First-principles data

Formula & Symmetry & Case & Theory & Remark & Result \\
\hline
alpha-Al2O3 & R-3c & Zn on Al's site next to interstitial Cu, charge +1, spin 1/2, about C1 symmetry, nucleus: Al with 6 O at 1.83 to 1.97 Å and 1 Cu at 2.28 Å, 2.28 Å from the atom with the most spin & DD-PBE0 on HSE06 geometries & - & ²⁷Al C$_Q$ -1.81 MHz; site spin magnetisation (Voronoi-cell integration) -0.003 electrons \\
intermediate of the gas-phase ligand exchange Rh(acac)(cod) + AlH(CH3)2 → RhH(cod) + Al(acac)(CH3)2 & - & singlet, with both the old and the new bonds; acac: acetylacetonate, cod: 1,5-cyclooctadiene & ωB97X-D3(BJ) & - & scissile Rh–O bond distance 2.09 Å; MBO of the Rh–O bond that breaks in the reaction 0.26; scissile Al–H bond distance 1.78 Å; MBO of the Al–H bond that breaks in the reaction 0.41; d(Rh–H) for the bond formed by the reaction 1.65 Å; bond order (Mayer) of the Rh–H bond formed on going from reactants to products 0.55 \\
4H-SiC & P6$_3$mc & (C$_{Si}$–Ga$_{Si}$) defect complex, 4H polytype, charge 0, Cs symmetry, local vibrational mode: the 3rd highest of 3, mostly of atoms other than the defect's C, in a phonon gap & DFT-r2SCAN & its lab check passed, but had no case like this & change in harmonic wavenumber when the defect's carbon-12 atom is replaced by carbon-13 -1.0 cm^-1; change in harmonic wavenumber when one carbon-12 atom 1.69 Å from the defect's carbon is replaced by carbon-13 -11.0 cm^-1 \\
hydroxylated rutile SnO2(110), with 4.7 terminal OH and 4.7 bridging OH per nm² & - & reaction O-H* + O-Sn(OMe)3* → (O)2Sn(OMe)2* + MeOH (later ligand exchange; following O-H* + Sn(OMe)4 → O-Sn(OMe)3* + MeOH; the grafted Sn is bonded to one O and one OH of the surface), 1.29 nm² cell & ωB97M-V//r2SCAN+rVV10 & r2SCAN+rVV10 missed its lab check on barriers; a lower path may exist; sensitive to the slab's thickness; the starting surface has a lower form & activation energy barrier (E$_a$) 0.60 eV; ΔE‡_rev (adsorbed products) 0.47 eV; overall barrier height, largest energy difference between any state and a later, higher one, counting desorption 0.96 eV \\
wurtzite AlN & - & Ag$_{Al}$ defect, charge state +1, 3 unpaired electrons, free-carrier scattering neglected, defect concentration 1 × 10²⁰ cm⁻³, T = 300 K, RTA & HSE06 (partly with r2SCAN force constants) + T-matrix and Boltzmann transport & the same calculation in r2SCAN missed its lab check on dopants that give free carriers; the defect's scattering is probably a little low; leaves out scattering by the defect's spin or reorientation; from a small supercell, whose images affect the defect strongly & phonon frequency at 50% cumulative lattice thermal conductivity 5.6 THz; phonon mean free path ℓ at which the normalised accumulated κ is 50% 65 nm \\
ordered Hf$_{0.5}$Zr$_{0.5}$O$_2$ & Pc & (C$_{O}$–C$_{O}$) defect complex, polar orthorhombic phase, Hf and Zr in alternate (001) planes, charge -1, spin 1/2, on the O site with 2 Hf and 2 Zr at a mean 2.19 Å and the O site with 2 Hf and 2 Zr at a mean 2.19 Å, about C1 symmetry, nucleus: O with 2 Hf at 2.06 to 2.13 Å and 1 Zr at 2.16 Å, 4.56 Å from the atom with the most spin & DFT-HSE06 & this charge is never the stable one & smallest-magnitude principal value of the ¹⁷O hyperfine tensor -5.29 MHz; intermediate-magnitude principal value of the ¹⁷O hyperfine tensor -5.37 MHz; largest-magnitude principal value of the ¹⁷O hyperfine tensor -8.94 MHz; core contribution to the ¹⁷O Fermi contact term 0.85 MHz \\
trigonal YOF & - & K$_{Y}$ defect & r2SCAN with HSE06 band edges & - & ZPL of the conduction-band-to-defect transition (initial charge state -1) 5.06 eV; reorganisation energy λ for electron capture by a centre of charge -1 1.21 eV; mean energy of the phonons coupled to electron capture by a center of charge -1 45 meV; lower bound to the Huang-Rhys S factor for electron capture at a centre in charge state -1 27.0; configuration-coordinate crossing-point barrier for electron capture by the -1 charge state 3.07 eV; FWHM at 300 K of the luminescence from electron capture by a centre of charge -1 0.65 eV \\
Ru2Al3 & I4/mmm & Br trapped at a vacancy of Al, the lowest of the inequivalent Al sites, Br next to 5 Ru and 5 Al & PBEsol on rescaled r2SCAN geometries & not checked against measurements; the small cell strains the interstitial, raising its energy & E$_b$ of interstitial Br to the vacancy (no ZPE, E$_b$ > 0 for attraction) 6.13 eV; Br–vacancy binding energy (relative to interstitial Br, positive for attraction, with r2SCAN ZPE correction) 6.13 eV \\
hydroxylated (0001) surface of wurtzite ZnO with 5.6 bridging OH groups per nm² & - & reacted HCOOH (split into OH (on Zn) and CHO (on O and Zn)), coverage = 0.92/nm2 & r2SCAN on r2SCAN+rVV10 geometries & the slab has an unscreened polarization field; other products may be lower & vacuum level with the adsorbate relative to that of the adsorbate-free surface 0.61 eV \\
solid Cr(C14H16)(CO)3 (C14H16 has SMILES C=C(C)CC1=C(C)Cc2ccccc21) & - & molecular crystal, space group P21/c, 4 formula units per primitive cell & PBE0-D4//rev-vdW-DF2 & the same calculation in rev-vdW-DF2 missed its lab check on differences between like compounds & sublimation energy at 0 K without ZPE 120.6 kJ/mol; latent heat of sublimation at 298 K, estimated by subtracting 2RT from the static energy 115.6 kJ/mol; D4 dispersion contribution to the static sublimation energy 110.1 kJ/mol \\
amorphous oxide with a metal composition of In:Ga:Zn = 1:3:6 & - & Zn atom (bonded to 3 O and 1 H; to 4 O without the defect; 1.74 Å from the defect) at an O vacancy holding one H (charge +1; as H on metal; the missing O was bonded to 1 Ga and 3 Zn; nearest metals Zn at 1.7 Å, Zn at 2.1 Å, Ga at 2.7 Å, Zn at 2.7 Å and Ga at 3.5 Å) & LAK on r2SCAN geometries & such values missed their lab check; a learned potential made the glass & ⁶⁷Zn quadrupolar coupling constant C_Q -16.0 MHz \\
elementary step MoO$_2$Br$_2$* → MoO$_2$Br* + Br* on Al-covered Mo(321) with 5.4 preadsorbed Al atoms per nm² & - & simulation cell of 1.11 nm² in the surface plane & RPBE//rev-vdW-DF2 & - & TS energy vs. gas-phase reactant -2.83 eV \\
Si$_{0.5}$Ge$_{0.5}$(100)-(2×1):H (one H per dimer atom) & - & etch step (*Ge)(*Si)GeH2 → the surface without it + GeH2(g) (GeH2 leaving; once the site has reacted with 1 H2), at the Ge that starts bonded to H at 1.53, H at 1.54, Si at 2.39 and Ge at 2.43 Å, whose 2.39 Å bond breaks, whose 2.43 Å bond breaks, 1.22 nm² cell & RPBE//r2SCAN+rVV10 & r2SCAN+rVV10 missed its lab check on desorption; one random arrangement of the alloy & reaction energy (products separated) 2.94 eV \\
isolated Pt adatom on strained Rh(111) (in-plane ε$_{xx}$ = ε$_{yy}$ = −1.5%) & - & - & transition-state theory on r2SCAN+rVV10 with PBEsol's prefactor & not checked against measurements; the slab's magnetism may be an artefact & adatom hop rate per path along the easy diffusion direction at 25 °C 6.1e+08 s⁻¹; adatom hop rate per path along the easy diffusion direction at 100 °C 2.9e+09 s⁻¹; adatom hop rate per path along the easy diffusion direction at 250 °C 1.7e+10 s⁻¹; adatom hop rate per path along the easy diffusion direction at 400 °C 4.7e+10 s⁻¹ \\
tetragonal BaTiO$_3$ & - & Ir$_{Ba}$ defect & DFT-r2SCAN & the perfect host is probably unstable at 0 K & iridium Bader net charge at a total defect charge of -1 0.61 e \\
InGaZnO$_4$ (amorphous, quench rate = 3 K/ps) & - & Ga atom (with a share of the trapped electrons; neighbours O at 1.85, 1.93 and 2.03 Å; nearest metal Ga at 2.54 Å; 1.59 Å from the defect) at an O vacancy with one H 2.2 Å away (charge -1; as H on metal; the missing O was bonded to 2 Ga and 1 Zn; the metals nearest to the vacant site are Ga at 1.6 Å, Ga at 1.6 Å, Zn at 2.1 Å, Ga at 3.2 Å and Zn at 3.4 Å) & LAK on r2SCAN geometries & such values missed their lab check; a learned potential made the glass; metals trap two of the electrons, and in HSE06 such forms are almost never as stable as charge +1 & quadrupole interaction constant C_Q of the ⁷¹Ga nucleus -29.4 MHz; electric-field-gradient (EFG) asymmetry η 0.54 \\
bare Al(111) & - & ordered monolayer of the phosphonic acid C8H19O3P (R-PO(OH)2 → RPO3* + H2, R = octyl), 4.84 molecules per nm², 1 per cell & r2SCAN+rVV10 on rev-vdW-DF2 geometries & not checked against measurements; a thicker slab binds a little more weakly; the molecules pull a cation off the surface, and may etch it & average reaction energy per adsorbate (uncoated surface and gas as reference, negative = favourable) -4.63 eV \\
rutile (TiO$_2$) & - & Mo$_{Ti}$ defect, charge +1, spin 1/2, about Cs symmetry, nucleus: Mo with 6 O at 1.79 to 2.09 Å, part of the defect and with the most spin & DFT-HSE06 & its structure isn't quite that of the measured centre & site spin magnetisation (Voronoi-cell integration) 0.787 electrons; s-projected spin magnetization within the atom's PAW sphere 0.004 electrons; d-projected spin magnetization within the atom's PAW sphere 0.742 electrons; f-electron spin density integrated over the atomic PAW sphere 0.001 electrons \\
O vacancy near the interface of HfO2/SiO2 on Si(001) (model 2) & - & d = 2.8 Å into a-SiO$_2$ from the second SiO$_2$–HfO$_2$ interface (#3), 2 Si nearest neighbours & DFT-HSE06 & one site in one model; one charge is only metastable; not converged with the cell's size; this method missed its lab check & ε(+2/0) − E$_{VBM}$, Si -0.65 eV; E$_c$ − E(+2/0), Si 1.77 eV; ε(+2/0) − E$_{VBM}$, a-HfO$_2$ 2.10 eV; CTL (+2/0) depth below the a-HfO$_2$ CBM 3.45 eV; ε(+2/0) − E$_{VBM}$, a-SiO$_2$ 3.00 eV; CTL (+2/0) depth below the a-SiO$_2$ CBM 4.47 eV \\
Si$_2$N$_2$O & - & recoil event initiated on the silicon sublattice, sinoite-type, c < b < a setting, N_3O_1 site, 200-atom supercell, 0 K, PKA direction ~3° from [010], 31° from a nearest-neighbour bond direction, impact parameter 0.9 Å to the N atom 1.5 Å ahead, one run with a 51.4 eV PKA & PBEsol on r2SCAN geometries & not checked against measurements & maximum potential energy along the trajectory relative to the perfect crystal 36.22 eV \\
bare α-quartz SiO2(0001), closed by siloxane bridges & - & etch step (*O)SiF3 + HCl(g) → *OH + SiClF3(g) (HCl breaking the last Si-O back bond; once the site has reacted with 3 HF), 1.44 nm² cell & transition-state theory on rev-vdW-DF2//r2SCAN+rVV10 & r2SCAN+rVV10 missed its lab check on barriers & log10 reaction rate (s⁻¹ per free site, from gas, 1 Torr, 25 °C) -15.3; log10 reaction rate (s⁻¹ per free site, from gas, 1 Torr, 250 °C) -7.9; log10 reaction rate (s⁻¹ per free site, from gas, 1 Torr, 600 °C) -3.8; log10 of the rate constant in s⁻¹ for reaction from the adsorbed state at 25 °C -9.5; log10 of the rate constant in s⁻¹ for reaction from the adsorbed state at 250 °C -0.8 \\
monoclinic ZrO$_2$ & - & (N$_{O}$–N$_{O}$) defect complex, charge -1, spin 1/2, on the O site with 4 Zr at a mean 2.21 Å and the O site with 4 Zr at a mean 2.21 Å, about Ci symmetry, nucleus: Zr with 5 O at 2.07 to 2.30 Å and 2 N at 2.12 to 2.26 Å, 2.12 Å from the atom with the most spin, mean of 2 alike & PBEsol on HSE06 geometries & this charge is never the stable one; the isotropic part is numerically unsure by about 3 MHz; the isotropic part lacks core polarization & isotropic ⁹¹Zr HFCC 8.02 MHz \\
nitrided SiO$_2$ film on a 4H-SiC(11$\bar{2}$0) substrate & - & added C atom (bonded to 4 C at 1.65 to 1.67 Å; 6.8 Å into the 4H-SiC from the interface) at C on Si's site (charge 0; 6.8 Å into the 4H-SiC from the interface) in a stack & HSE06 ΔSCF & atoms' shifts narrowly missed their lab check; one small model of the interface & C 1s CLS vs. the mean BE inside defect-free 4H-SiC 3.42 eV \\
W grain-boundary diffusion in fcc Ir along the Σ5 (210)[001] symmetric tilt boundary & - & - & DFT-PBEsol & the same calculation in r2SCAN missed its lab check & ΔE$_{sub}$ of W relative to the most stable W state there 0.00 eV; ΔE(W_Ir–V_Ir) vs. the lowest-energy W configuration there 1.41 eV; energy of the W interstitial/interstitialcy relative to the lowest-energy W configuration there 1.92 eV \\